When an extra Ir atom in amorphous SiOₓ with x = 1.5 (charge 0, mean over cells' lowest sites) is calculated with DFT-r2SCAN (remark: this method missed its lab check; the glass is a bond-switching model), the minimum interatomic distance to Ir is 2.21 angstrom. When one excess Ir atom in hydrogenated a-SiCN at 21 at.% H (in the +1 charge state, mean over the most stable site of each cell) is calculated with DFT-r2SCAN (remark: this method missed its lab check; the glass is a bond-switching model; the guest binds to a flaw of the glass in some cells), the minimum interatomic distance to Ir is 1.58 angstrom.